Simulation summary

B8 magnesium telluride, chromium on the magnesium site (Cr_Mg), 1 in 24 | HSE06 hybrid DFT | calculated gap between the highest occupied and lowest unoccupied levels 1.232 eV | M_tot per cell 4 Bohr magnetons | highest spin magnetic moment among all atomic sites 3.744 Bohr magnetons
MgSc2Zn(110) slab (P4mm), 6.6 Å film | r2SCAN meta-GGA | vacuum work function 3.24 eV
Ag3Au2(001) slab (Immm), 21.5 Å film | MACE-MPA-0 (machine-learned potential) | surface energy γ 0.84 J m⁻²
corundum-type In2O3 (R-3c) | r2SCAN meta-GGA | formation energy per atom -1.83 eV/atom; vs observed: formation enthalpy = -925.92 kJ/mol (α, 298 K)
W4STe7 (Cm), Sb substituting for Te (site 2 of 7), 1 in 14 | rev-vdW-DF2 (remark: doubtful: it includes the strain energy of another functional's geometry) | energy of substitution 1.05 eV
PRuTi(10-10) slab (P-62m), 10.7 Å film | DFT (PBEsol) | vacuum work function 3.93 eV
GeTi(001) slab (Cmcm), 12.8 Å film | r2SCAN meta-GGA | calculated electronic band gap 0.00 eV
BaMgO2(001) slab (Pnma), 12.0 Å film | SevenNet-0 (machine-learned potential) | surface energy γ 0.75 J m⁻²